According to GGA-PBEsol, tetragonal Al₄CuRu in P4/nbm has a bulk modulus of 95 GPa.
At the GGA-PBEsol level, tetragonal CuScY in P4/nmm shows a bulk modulus of 67 GPa.
At the r²SCAN level, monoclinic In₃Sc₆CdMg₂ in C2/m shows a bulk modulus of 66 GPa.
According to GGA-PBEsol, tetragonal AlRhIrW in I4/mmm has a bulk modulus of 281 GPa.
At the r²SCAN level, cubic RuTiSrBaO₆ in F4̄3m shows a bulk modulus of 188 GPa.
At the PET-OMat-S (machine-learned potential) level, Ru5Ir6Co in Immm shows a bulk modulus of 299 GPa.
According to r²SCAN, orthorhombic La₂AsTe in Pmmn has a bulk modulus of 62 GPa.
According to MACE-MPA-0+D3(BJ) (machine-learned potential), triclinic Ga₄AlNP₄ in P1 has a bulk modulus of 93 GPa.
At the PET-OMat-S (machine-learned potential) level, BaPdCuGa2 in P4/nmm shows a bulk modulus of 46 GPa.
At the GGA-PBEsol level, monoclinic Si₂GeO₆ in Cm shows a bulk modulus of 221 GPa.
According to GGA-PBEsol, orthorhombic In₂Al₂IrBa in Pmc2₁ has a bulk modulus of 62 GPa.
At the GGA-PBEsol level, Ni3AsS in Pmc21 shows a bulk modulus of 143 GPa.
At the MACE-MPA-0 (machine-learned potential) level, orthorhombic Ga₂NiIr₂Ti₃Si in Amm2 shows a bulk modulus of 148 GPa.
According to GGA-PBEsol, monoclinic Fe₂SN₃ in Pm has a bulk modulus of 234 GPa.
According to GGA-PBEsol, orthorhombic Ga₃NPAs in Imm2 has a bulk modulus of 98 GPa.
At the MACE-MPA-0 (machine-learned potential) level, tetragonal Al₂Cr in I4₁/amd shows a bulk modulus of 87 GPa.